First-principles data

Task: estimate the LAK result for CsCl-type RhLu (r2SCAN structure).
Answer: resistivity–mean free path product, constant-λ approximation 16.1 ×10⁻¹⁶ Ω m²

Q: What does optB88-vdW//rev-vdW-DF2 give for RuCp2 adsorbed on Ru(0001) precovered with 10.1 H per nm² (1.59 nm² cell) (remark: the same calculation in rev-vdW-DF2 missed its lab check on clean surfaces; the search may have missed a lower arrangement of the layer)?
A: The chemisorption or physisorption energy (negative if bound) is -0.88 eV and the adsorption energy difference from the bare surface (positive if weaker) is 0.20 eV.